First-principles data

Ti2GeSiO8 in I-4, tetragonal / SevenNet-0 (machine-learned potential) / lowest q = 0 optical phonon frequency ν_opt (minus sign if imaginary): 103.3 cm^-1
B4N2PAs in Cm, monoclinic / PBEsol / ΔE_f: -0.18 eV per atom
Au2Sb3 in P63/mmc / PET-OMat-S (machine-learned potential) (remark: without LO-TO splitting) / ω_max(Γ): 122 cm^-1
Bi3S3O2 in I4/mmm, tetragonal, at p = 1 GPa / evGW@r²SCAN / theoretical bandgap energy: 0.75 eV
RuNi2Pt2Pd in P4/mmm, tetragonal / PBEsol / magnetic moment per atom: 0.23 μB/atom
TiTa2Cu in P4mm, tetragonal / HSE06 (remark: doubtful: it includes the strain energy of another functional's geometry) / ΔE_f: 0.10 eV per atom
CsLaS2 in R-3m, rhombohedral, -0.8% (11-20) biaxial strain / r2SCAN (remark: doubtful) / m_h* (harmonic average over directions): 0.838 m₀
Ag4CdHgBr8 in Amm2, orthorhombic / r2SCAN / median optical excitation energy: 7.486 eV
Sc4In4Te7Se in R3m, rhombohedral / PET-OMAD-S (machine-learned potential) / volume: 28.7 A^3/atom
Hf2SSe3 in P3m1, trigonal, -1% (0001) biaxial strain / r²SCAN+D3(BJ) / strain energy per atom: 2.578 meV per atom / mean in-plane stress σ_∥ (positive = tensile): -1.638 GPa
SrCd2Pt in Cmcm / PBEsol / volume: 23.2 A^3/atom
CdSr2IrO5 in Immm, orthorhombic / SevenNet-0 (machine-learned potential) / lowest q = 0 optical phonon frequency ν_opt (minus sign if imaginary): -113.1 cm^-1
CdIn3Ir4Rh4Al4 in P-43m, cubic / SevenNet-0 (machine-learned potential) / longitudinal wave speed c_L in a polycrystal: 4.240 km s⁻¹ / v_t (polycrystal): 1.335 km s⁻¹ / Debye temperature derived from elastic moduli: 181.6 K
CdMgTiSe4 in I-4, tetragonal / PBEsol / m_h* (harmonic average over directions): 0.960 m₀
Sr2BaNbO6 in C2/m, monoclinic / r2SCAN / volume: 16.5 A^3/atom
Ba2MnO3 in P-3m1, trigonal, at p = 4 GPa / HLE17 / largest local magnetic moment (spin contribution): 4.626 Bohr magnetons
Ni2Ag2Cu3Al3 in Cm, monoclinic, at p = 12 GPa / PET-OMat-S (machine-learned potential) / volume: 13.0 A^3/atom
Al3BAs4 in Cm, on the lattice of Ga3BAs4 / PBEsol (remark: doubtful: two programs disagree under PBEsol) / ν_VRH: 0.257
CaEu2Al6Ge6 in P-31m, trigonal / PET-OMat-S (machine-learned potential) / elastic tensor component C44: 32.70 GPa / ν_VRH: 0.267 / longitudinal wave speed c_L in a polycrystal: 4.494 km s⁻¹ / v_t (polycrystal): 2.534 km s⁻¹ / Debye temperature derived from elastic moduli: 298.5 K
Co3AgCu3 in I4mm, tetragonal / PBEsol / a-axis length: 2.568 Å / c lattice constant: 24.92 Å / density: 9.609 g/cm3 / average distance from each atom to its closest neighbor: 2.478 Å
NaCaPbNbO6 in F-43m, cubic, lattice fixed to that of NaSrPbNbO6 / r2SCAN / electron band mass: 0.29 m₀
WPtSe4 in C2/m, monoclinic / r²SCAN+rVV10 / density: 8.826 g/cm3 / average distance from each atom to its closest neighbor: 2.532 Å / a-axis length: 12.95 Å / unit-cell parameter b: 3.538 Å / c lattice constant: 6.500 Å / lattice angle β of the conventional cell: 118.6 °
C18H22As2O4 in P-1 / rVV10 (remark: doubtful) / m_h* (harmonic average over directions): 3.020 m₀
Mo2NiCuAl4 in Amm2, orthorhombic / PET-OMat-S (machine-learned potential) (remark: doubtful: the cell is unstable against strain in DFT) / bulk elastic modulus: 151 GPa
CClF3 in Cmc21, orthorhombic, at p = 3 GPa / r²SCAN+D3(BJ) / electron band mass: 2.30 m₀
CdBr2, 2D form / r2SCAN / a-axis length: 4.011 Å / average distance from each atom to its closest neighbor: 2.797 Å / separation of the outermost nuclei along the surface normal: 3.136 Å / shortest Cd–X distance (X in the first shell): 2.797 Å / distance from Cd to its farthest first-shell neighbor: 2.797 Å
Al2SnTe in I-42d, on the lattice of Al2SnSe / PBEsol / bulk elastic modulus: 75 GPa
Rb2K2CdBi2 in R-3m, rhombohedral / PBEsol / electron band mass: 0.17 m₀
C5H8BrIN2OSe in P-1, triclinic / rVV10 / volume: 13.2 A^3/atom
TaCu2 in Fmmm / r2SCAN / volume: 13.7 A^3/atom
Pt4Ni5 in I4/mmm, tetragonal, (001) in-plane biaxial strain of +1.6%, no out-of-plane cell relaxation / PBEsol+DMFT / largest screened d-shell local moment in the paramagnetic phase: 0.394 Bohr magnetons / maximum instantaneous local moment of a d shell: 1.067 Bohr magnetons / quasiparticle mass enhancement: 1.821
Ti3Se4 in C2/m, monoclinic, at p = 4 GPa / PBEsol / D(E) averaged from about 0.2 eV below to about 0.2 eV above E_F: 0.752 states/eV per atom